First-principles data

formula & space group & system & method & remark & result \\
\hline
gas-phase reaction Si(CH3)3(OCH3) + SiH(NH2)3 → SiH(CH3)3 + Si(NH2)3(OCH3) & - & second reactant: a molecular model of a hydride on nitride; surface modeled: silicon nitride & transition-state theory with Eckart tunneling on r2SCAN-D4//ωB97X-D3(BJ) & not checked against measurements & log10 of the bimolecular rate constant in cm³/(molecule·s) at 100 °C (high-pressure limit) -31.0; log10 of the bimolecular rate constant in cm³/(molecule·s) at 200 °C (high-pressure limit) -27.9; log10 of the bimolecular rate constant in cm³/(molecule·s) at 300 °C (high-pressure limit) -25.9; log10 of the bimolecular rate constant in cm³/(molecule·s) at 400 °C (high-pressure limit) -24.4 \\
otherwise H-saturated Si(110) & - & reaction SiHCl3(g) → SiHCl2* + Cl* (dissociative adsorption) at two top atoms that surface each other across a trough (bare Si and bare Si), 1.25 nm² cell & RPBE//r2SCAN+rVV10 & not checked against measurements & E_ads of the unreacted molecule (negative = bound) 0.16 eV; reaction energy ΔE, separated reactants → product -1.32 eV \\
BH2OH adsorbed on Mo(111) & - & - & rev-vdW-DF2 & this method missed its lab check on binding energies & G_ads (harmonic), 10 Pa, 200 °C -0.68 eV; G_ads (harmonic), 10 Pa, 300 °C -0.42 eV; G_ads (harmonic), 10 Pa, 400 °C -0.16 eV \\
NH2NH* on Ni(111) & - & - & rev-vdW-DF2 & this method missed its lab check & ΔE_form (ref. NH3(g) and H2(g)) 0.64 eV \\
bare TiN(100) & - & surface N atom (bonded to 5 Ti, and to Ru of the adsorbate; 0.2 Å below the adsorbate-free surface's top heavy atom) beside the adsorbed product of the step RuCp2 → Ru(C5H5)* + C5H5*, coverage 0.86 per nm² & PBEsol ΔSCF on r2SCAN+rVV10 geometries & its lab check passed, but had no case like this; the product may have lower forms & N 1s core-level binding energy (CLBE, Fermi-level reference, aligned to one measured peak) 397.91 eV; N 1s binding energy shift relative to the substrate peak 0.47 eV \\
Ru & P6_3/mmc & cleavage along a (0001) plane doped with Mg at Ru sites, 3.95 Mg per nm² or 1 per 4 primitive cells of the plane, neutral cell, cut between atomic planes 2.13 Å apart, with Mg on the relaxed surface after cleaving & DFT-r2SCAN & - & Bader charge on Mg 1.46 e; minimum Mg-Ru distance 2.772 Å; z(Mg) − z(topmost host atom) 0.61 Å \\
Al-substituting P at the [001] symmetric tilt Σ5 (310) grain boundary in CsCl-type NiAl & - & substituting for Al 0.3 Å from the boundary plane, one solute atom per 0.78 nm² & DFT-r2SCAN & not checked against measurements; the solute relaxes over 1 Å off that site & impurity segregation energy with respect to a substitutional lattice site in bulk NiAl (negative if bound) -0.29 eV \\
perovskite LaAlO3 & - & (110) film at +2% biaxial strain, space group C2/c, pseudocubic axes a ≤ b & PBEsol on r2SCAN+rVV10 geometries & not checked against measurements & a-axis Born effective charge averaged over the La atoms 4.38 e; average Born dynamical charge of La along b 4.38 e; ⟨Z*_cc⟩ of La 4.48 e; a-axis Born effective charge averaged over the Al atoms 2.94 e; average Born dynamical charge of Al along b 2.94 e; ⟨Z*_cc⟩ of Al 2.94 e \\
WO3(001) (monoclinic, clean surface) & - & ordered monolayer of the sulfonic acid C12H26O3S (R-SO3H → RSO3* + H*, R = dodecyl, H* on a surface anion) & rev-vdW-DF2 & this kind of calculation missed its lab check; at one density or more, protons moved, so the layer isn't quite the equation's product & surface coverage giving the lowest energy per molecule, out of 1.84 and 3.69 3.69 molecules/nm² \\
Si-Si scission by H2O(l) (Si model cluster: SiH(SiH3)F-SiH3) & - & 3 further explicit waters, in pure water, associative path & PBE0-D3(BJ)/SMD//B3LYP-D4 & this method missed its lab check; in ωB97M-V/SMD it lies below a neighboring minimum, so is no barrier from that side & G(TS1) − ΣG(isolated reactants) at 25 °C (Si–O bond formation and 2 H transfers) 60.1 kJ mol⁻¹ \\
zinc-blende InSb & F-43m & interstitial N & DD-RSH-CAM & an unsure finite-size correction; a lower state may be missing; this method missed its lab check on levels & zero-phonon line for electron capture in charge state +1 0.27 eV; relaxation energy for electron capture in charge state +1 0.61 eV \\
Al3Ni2 & P-3m1 & Al monovacancy, the 2d Al site & LAK + defect scattering theory & not checked against measurements & orientationally averaged specific residual resistivity (dilute limit) 17.3 μΩ cm per at.% \\
amorphous SiO2 with 4.1×10¹⁴ OH/cm² & - & reaction O-H* + (O)2Hf(C5H5)(NMe2)* → (O)3Hf(C5H5)* + HNMe2 (later ligand exchange; following O-H* + HfCp(NMe2)3 → O-Hf(C5H5)(NMe2)2* + HNMe2 and then O-H* + O-Hf(C5H5)(NMe2)2* → (O)2Hf(C5H5)(NMe2)* + HNMe2; the grafted Hf is bonded to two O of the surface), 1.45 nm² cell & transition-state theory on rev-vdW-DF2//r2SCAN+rVV10 & r2SCAN+rVV10 missed its lab check on barriers; a lower path may exist; may be largely strain; one patch of a glass that a learned potential made & log₁₀ of the first-order rate constant for barrier crossing at 100 °C, in s⁻¹ -20.7; log₁₀ of the first-order rate constant for barrier crossing at 200 °C, in s⁻¹ -13.9; log₁₀ of the first-order rate constant for barrier crossing at 300 °C, in s⁻¹ -9.5; log₁₀ of the first-order rate constant for barrier crossing at 400 °C, in s⁻¹ -6.4 \\
perovskite-phase BaTiO3 with 2 niobium substituted for titanium and 1 barium vacancy for every 8 formula units & - & lowest arrangement found, stress-free, space group Cm & r2SCAN+rVV10 & not checked against measurements & maximum oxygen offset with respect to its site in the ideal structure 0.08 Å \\
TaN & P-6m2 & WC-type structure, in compression along [2-1-10], other stresses relaxed & DFT-PBEsol & not checked against measurements; in r2SCAN an instability sets in before the peak & compressive σ_ideal (Cauchy stress, first peak) 281.0 GPa; nominal compressive strain at the stress maximum 22.7 % \\
amorphous In-Ga-Zn-O (In:Ga:Zn = 5:1:3) & - & O atom (bonded to 4 In at 2.10 to 2.36 Å), defect-free, quenched sample 3 & LAK on r2SCAN geometries & such values missed their lab check; a learned potential made the glass & nuclear quadrupole coupling constant C_Q of ¹⁷O 2.63 MHz \\
isolated neutral Sr–Y atom pair & - & lowest electronic state found, relative to the separate atoms & scalar-relativistic MP2 & not checked against measurements & pair potential V(r) at r = 1.6 Å 22.85 eV; pair potential V(r) at r = 1.8 Å 11.56 eV; pair potential V(r) at r = 3 Å 0.410 eV \\
tetragonal BaTiO3 & P4mm & interstitial F & DFT-r2SCAN & the perfect host is probably unstable at 0 K; the guest may have taken a host atom's site & Bader charge of the F atom in charge state +2 -0.81 e \\
(111) surface of fcc aluminum roughened by randomly placing 0.25 ML of aluminum atoms on lattice sites & - & mean of 2 samples, 111 Å² surface cell & PBEsol + Boltzmann transport & the same calculation in r2SCAN missed its lab check & 1 − p, with p the Fuchs specularity parameter (0 for specular reflection) 0.764; (ρ − ρ_bulk)·d per surface of a thick film 6.82 μΩ cm nm \\
gaseous SeMeCl & - & - & PBE0-D3(BJ) & - & Se-C bond length (central atom to ligand) 1.932 Å; Se-Cl bond length (central atom to ligand) 2.163 Å; intrinsic atomic orbital charge on the central Se 0.28 e; atoms-in-molecules (AIM) charge of the central Se atom 0.41 e \\
otherwise H-terminated 4H-SiC(0001) with bilayer steps & - & reaction SiCl2(g) + CH3* → CH2(SiHCl2)* (insertion in a surface bond) at a surface C atom at a step's edge, a neighbouring C bears H, 2.62 nm² cell & r2SCAN+rVV10 & - & R(Si-C) in the transition-state geometry, new bond 2.34 Å; R(Si-H) in the transition-state geometry, new bond 1.48 Å; R(C-H) in the transition-state geometry, bond broken 1.82 Å; lower bound on the size of the imaginary frequency along the reaction coordinate at the TS 1093 1/cm \\
Si-terminated NbSi2(10-12) surface with one Si atom at 1.9 Å depth replaced by Sb & - & - & rev-vdW-DF2 & - & h_Sb above the clean-surface top atomic plane -1.76 Å; shift of Sb from its lattice site 0.15 Å; distance from the antimony atom to its nearest niobium neighbor 2.66 Å; distance from the antimony atom to its nearest silicon neighbor 2.68 Å; Sb Bader charge -0.37 e; maximal displacement magnitude among host atoms 0.47 Å \\
gaseous ZrCl4(AsH3) & - & name: (arsine)tetrachlorozirconium & ωB97M-V without VV10//ωB97X-D3(BJ) & not checked against measurements & α_iso (static, electronic) 19.6 Å³ \\
monoclinic ZrO2 (P21/c) alloyed with Si at 18.8% of the metal sites & - & stress-free, one quasi-random Zr26Si6O64 cell & DFT-HSE06 & not checked against measurements; a more distorted form of the stress-free monoclinic phase is lower & orientationally averaged ε_∞ 4.31 \\
an As dangling bond (backed by two Ga and one In) with added F near the interface of Al2O3 on In0.5Ga0.5As(110) & - & 1.0 Å into the In0.5Ga0.5As from interface 2, the lower (110) face of In0.5Ga0.5As against Al2O3 & DFT-HSE06 & one site in one model; the site was built around H, so may be tight; a lower structure may be missing; the passivant doesn't stay bonded at the defect; the defect moves or rebonds away from this site; its depth differs with its charge; not checked against measurements & E_bind of F (isolated-atom reference, positive = stable against loss of the atom), same charge -1 with and without the atom 2.95 eV \\
NbAs & I4_1md & freestanding 1.77-nm-thick (001)-oriented thin film, 12 atomic layers, unlike faces with the top one Nb-terminated, 300 K, current along the less conductive in-plane <100> axis & DFT-r2SCAN & not checked against measurements; magnetic here, unlike the bulk, perhaps spuriously & width-normalized ballistic conductance 5.12 G₀/nm; area-normalized ballistic conductance 0.224 ×10¹⁵ S/m²; (G_bal/A)/(G_bal/A)_bulk 4.45; σ/σ_bulk in the constant relaxation time approximation with τ = τ_bulk 3.51; majority-spin fraction of the ballistic conductance 50 % \\
Ir80O20 as a non-crystalline solid & - & melt-quenched & r2SCAN on PBEsol geometries & its elements have begun to separate, so it may depend on the cell's size; a learned potential made the glass & approx. PDOS_Ir(E_F)/ΣPDOS(E_F) 94 %; approx. PDOS_O(E_F)/ΣPDOS(E_F) 5 % \\
HfO2(-111) (monoclinic, hydroxylated, 2.3 terminal OH nm⁻² + 2.3 bridging OH nm⁻²) & - & surface O atom (bonded to 2 Hf, and to C of the adsorbate; 0.4 Å below the adsorbate-free surface's top heavy atom) beside reacted CF2 (split into CHF (with H from the slab, on O) and F (on Hf)), coverage 0.76 per nm² & r2SCAN+rVV10 & other products may be lower & d_min(O–Hf) 2.23 Å; length of the longest oxygen–hafnium bond 2.64 Å; surface–adsorbate O–C bond length 1.21 Å \\
h-BN-like bulk Al0.67Sc0.33N (layers kept flat) with 12.5% of the cations replaced by Ca and 4.17% of the N atoms removed for charge compensation & - & stress-free, one quasi-random Al26Sc16Ca6N46 cell & r2SCAN+rVV10 & not checked against measurements & cell length a 3.506 Å; c 4.403 Å \\
nitrogen incorporated in place of oxygen in the amorphous InGaZnO4 network & - & at an O site originally bonded to Ga at 1.89 Å, Ga at 1.89 Å, In at 2.20 Å & DD-PBE0 & a learned potential made the glass; not checked against measurements, and a related check on crystals missed; one site in one model & E_c − ε(-/+) 1.07 eV; ε(-/+) − E_v 2.28 eV \\
beta-Si3N4 & - & N-on-Si antisite defect, net spin 1 μB at charge +2 and 0 μB at charge +1 & DFT-r2SCAN & a lower electronic state was found; one charge would lose its carrier to a band; from an extrapolated curve; such values missed their lab check & structural relaxation energy of the q = +2 state from the atomic positions of the q = +1 state 1.71 eV \\
tetragonal (P42/nmc) ZrO2 with La on 6.25% of the cation sites and H on 3.12% of the anion sites & - & stress-free, one quasi-random Zr30La2O62H2 cell & r2SCAN+rVV10 & - & average QTAIM atomic charge of La 2.14 e; average QTAIM atomic charge of Zr 2.69 e; average QTAIM atomic charge of O -1.35 e; average QTAIM atomic charge of H -0.61 e \\